First-principles data

Q: What does r2SCAN give for the MnRbSe2(100) surface (space group I-4m2) (3.9 Å slab)?
A: The total magnetic moment per atom is 1.00 μ_B/atom.

Task: estimate the HSE06 result for the Pt2V3Nb3(10-10) surface (space group R32) (6.1 Å slab) (remark: doubtful: it includes the strain energy of another functional's geometry).
Answer: surface energy γ 2.82 J m-2

Task: estimate the r2SCAN result for Ir10Ta3Hf3 (space group P2/m).
Answer: electronic density of states near the Fermi level (within about 0.4 eV) 0.443 states/eV per atom and energy of mixing ΔE_mix (reference states: Hf3Ir5 and Ta3Ir5, both in space group Pbam) 3.029 meV per atom

Q: What does r2SCAN give for Ti3Pd5 (space group P4/mmm)?
A: The electronic density of states near the Fermi level (within about 0.4 eV) is 0.697 states/eV per atom.

Q: What does HSE06 give for the Fe3W2P(10-10) surface (space group P63/mmc) (8.2 Å slab)?
A: The WF is 4.64 eV.

Task: estimate the PET-OMat-S (machine-learned potential) result for the NiPtTa4(101) surface (space group P4/mcc) (5.9 Å slab).
Answer: surface energy γ 2.49 J m-2

Task: estimate the PBEsol result for ZnHg4Se2Te3 (space group Imm2).
Answer: formation energy -0.22 eV atom⁻¹

Q: What does PBEsol give for Fe3MgC (space group Pm-3m)?
A: The electronic density of states near the Fermi level (within about 0.4 eV) is 0.845 states/eV per atom, the spin polarization P close to the Fermi level is -50.42 % and the maximum site-projected spin moment is 1.380 μ_B.

Q: What does OFR2 give for tellurium-site selenium (Se_Te) (site 5 of 7) in Hg3Cd4Te7 (space group C2) (site fraction 1/14) (remark: doubtful: it includes the strain energy of another functional's geometry)?
A: The energy of substitution is -0.30 eV.

Q: What does PBEsol give for Mn2Al5Ga (space group Cmmm)?
A: The electronic density of states near the Fermi level (within about 0.4 eV) is 0.422 states/eV per atom, the spin polarization P close to the Fermi level is 3.22 %, the Voigt–Reuss–Hill shear modulus is 78.37 GPa, the E_VRH is 194.3 GPa, the highest Γ-point phonon frequency of the simulation cell is 428.4 1/cm and the maximum site-projected spin moment is 1.906 μ_B.

Task: estimate the PBEsol result for Li2AlGaSe4 (space group P-42m).
Answer: mean atomic volume 22.7 A^3/atom

Q: What does HSE06 give for the Y2AsSb(11-20) surface (space group P63/mmc) (8.3 Å slab)?
A: The computed energy band gap is 0.36 eV.